1. Al4SbPAs2 (space group Pm), -1% biaxial strain in the (001) plane: PBEsol frequency of the lowest Γ-point optical mode (negative values denote imaginary frequencies) 50.03 cm-1
2. cubic Al1 Cu1 (space group Pm-3m): PBE+SOC N(E) within ~0.2 eV of E_F 0.346 states/eV per atom, ⟨v_F⟩ 9.009 10⁵ m/s